Simulation summary

## CaPbSe$_{2}$ (P4/mmm)
r2SCAN+rVV10 results
total magnetic moment per atom: 0.00 μB/atom

## Pt$_{2}$CuSn (P4/mmm)
r²SCAN results
total magnetic moment per atom: 0.00 μB/atom

## NdCrTeO$_{6}$ (P$\bar{3}$1c)
r2SCAN+U results
remark: 4f moments left out
total magnetic moment per atom: 0.00 μB/atom

## Na$_{4}$TiO$_{4}$ (sodium orthotitanate) (P$\bar{1}$)
r²SCAN results
total magnetic moment per atom: 0.00 μB/atom

## Sc$_{3}$AsTe$_{3}$ (I4$_{1}$32)
r2SCAN+rVV10 results
total magnetic moment per atom: 0.00 μB/atom

## Pb$_{5}$Bi$_{2}$S$_{8}$ (Cmcm)
r2SCAN+rVV10 results
total magnetic moment per atom: 0.00 μB/atom

## Gd$_{2}$Be$_{2}$GeO$_{7}$ (P$\bar{4}$2$_{1}$m)
r²SCAN results
remark: the magnetic order is undecided
total magnetic moment per atom: 0.00 μB/atom

## cryolite-type trisodium hexahydroaluminate
r²SCAN results
total magnetic moment per atom: 0.00 μB/atom

## Cu$_{2}$CoTeO$_{6}$ (I2$_{1}$2$_{1}$2$_{1}$)
r2SCAN+U results
total magnetic moment per atom: 0.00 μB/atom

## Gd$_{2}$MoO$_{6}$ (C2/c)
r2SCAN+U results
remark: the magnetic order is undecided
total magnetic moment per atom: 0.00 μB/atom

## OsBr$_{2}$F$_{2}$ (Cmmm)
r2SCAN+rVV10 results
total magnetic moment per atom: 0.00 μB/atom

## Cu$_{2}$BeSnS$_{4}$ (I$\bar{4}$2m)
r2SCAN+rVV10 results
total magnetic moment per atom: 0.00 μB/atom